DFT results

Ga4Pd3Y (space group P4/mmm); mBEEF; density of states within about 0.4 eV of the Fermi level: 0.455 states/eV per atom